{"formula": "Al2SnTe", "sg": "#122", "xc": "LAK", "directionally averaged hole effective mass (harmonic mean) [m₀]": 0.312}
{"formula": "C6F4I2", "sg": "#14", "case": "-2% biaxial strain in the (001) plane", "xc": "r²SCAN+D3(BJ)", "remark": "doubtful", "directionally averaged hole effective mass (harmonic mean) [m₀]": 1.784}
{"formula": "SrS3", "sg": "#41", "case": "+2.4% biaxial strain in the (001) plane", "xc": "LDA", "directionally averaged hole effective mass (harmonic mean) [m₀]": 0.601, "strain energy [meV/atom]": 6.495, "⟨σ∥⟩ (tension positive) [GPa]": 1.828}
{"formula": "HP1-SiS2", "case": "-3.6% uniaxial strain along [001]", "xc": "BEEF-vdW", "directionally averaged hole effective mass (harmonic mean) [m₀]": 1.753, "strain energy [meV/atom]": 5.258, "uniaxial stress σ (positive in tension) [GPa]": -1.704}
{"formula": "titanite-type CaGe2O5", "sg": "#15", "case": "at 4 GPa", "xc": "r2SCAN", "directionally averaged hole effective mass (harmonic mean) [m₀]": 2.613, "median optical excitation energy [eV]": 10.87}
{"formula": "Na2NiPbO4", "sg": "#10", "xc": "r2SCAN", "remark": "doubtful", "directionally averaged hole effective mass (harmonic mean) [m₀]": 1.778}
{"formula": "NaGaSe2", "sg": "#72", "case": "on the lattice of AgGaSe2", "xc": "mTASK", "remark": "doubtful", "directionally averaged hole effective mass (harmonic mean) [m₀]": 0.806}
{"formula": "CsRbNaYCl6", "sg": "#216", "case": "-2.4% biaxial strain in the (001) plane, other dimensions held", "xc": "LDA", "remark": "doubtful", "directionally averaged hole effective mass (harmonic mean) [m₀]": 1.535}
{"formula": "stibnite Sb2S3", "sg": "Pnma", "case": "+0.75% biaxial strain in the (100) plane", "xc": "r²SCAN+D3(BJ)", "directionally averaged hole effective mass (harmonic mean) [m₀]": 0.630, "strain energy [meV/atom]": 0.669, "⟨σ∥⟩ (tension positive) [GPa]": 0.627}
{"formula": "C6N6Se3", "sg": "P21", "case": "at 2 GPa", "xc": "GLLB-SC", "directionally averaged hole effective mass (harmonic mean) [m₀]": 1.349}
{"formula": "CuZnP2O7", "sg": "#15", "xc": "r2SCAN", "directionally averaged hole effective mass (harmonic mean) [m₀]": 1.950, "largest single-site spin moment (m_max) [μ_B]": 0.727, "ΔE relative to the C2 configuration [meV/atom]": -1.580}
{"formula": "Ga3Al5PAs7", "sg": "#160", "case": "at 3 GPa", "xc": "PBEsol", "directionally averaged hole effective mass (harmonic mean) [m₀]": 0.228}
{"formula": "C3H7PO2", "sg": "#2", "case": "at 4 GPa", "xc": "rVV10", "directionally averaged hole effective mass (harmonic mean) [m₀]": 1.713}
{"formula": "monoclinic As2Te3", "case": "+2% uniaxial strain along [001]", "xc": "rev-vdW-DF2", "remark": "doubtful: the gap is so narrow that the bands may be inverted", "directionally averaged hole effective mass (harmonic mean) [m₀]": 0.140, "measured": "unstrained As2Te3 (C2/m): hole mass = 0.5 m_e"}
{"formula": "HfSn3O8", "sg": "#3", "case": "at 3 GPa", "xc": "r2SCAN", "directionally averaged hole effective mass (harmonic mean) [m₀]": 2.387}
{"formula": "Sc2Si4O11", "sg": "#2", "case": "+1.6% uniaxial strain along [100], other dimensions held", "xc": "r²SCAN+D3(BJ)", "remark": "doubtful", "directionally averaged hole effective mass (harmonic mean) [m₀]": 5.683}
{"formula": "C23H6F10O2S2", "sg": "#2", "case": "at 2 GPa", "xc": "r²SCAN+D3(BJ)", "remark": "doubtful", "directionally averaged hole effective mass (harmonic mean) [m₀]": 2.132}
{"formula": "Ga4AlAs3Sb2", "sg": "#44", "case": "at 0.5 GPa", "xc": "HLE16", "directionally averaged hole effective mass (harmonic mean) [m₀]": 0.093}
{"formula": "β-PbO", "sg": "Pbcm", "case": "at 4 GPa", "xc": "r²SCAN+rVV10", "remark": "doubtful", "directionally averaged hole effective mass (harmonic mean) [m₀]": 1.705}
{"formula": "K2CaPbBr6", "sg": "#225", "xc": "SCAN", "directionally averaged hole effective mass (harmonic mean) [m₀]": 1.114, "median optical excitation energy [eV]": 7.341}
{"formula": "Zn3In2Se6", "sg": "R3", "case": "+1.5% uniaxial strain along [11-20]", "xc": "r2SCAN", "directionally averaged hole effective mass (harmonic mean) [m₀]": 0.379, "strain energy [meV/atom]": 1.024, "uniaxial stress σ (positive in tension) [GPa]": 0.876}
{"formula": "Pb3Y2MoO9", "sg": "#164", "xc": "r²SCAN-L", "directionally averaged hole effective mass (harmonic mean) [m₀]": 1.923}
{"formula": "C2N2O", "sg": "#61", "xc": "N12", "directionally averaged hole effective mass (harmonic mean) [m₀]": 2.565}
{"formula": "C38H22", "sg": "P21/c", "case": "at 1 GPa", "xc": "LDA", "directionally averaged hole effective mass (harmonic mean) [m₀]": 2.580}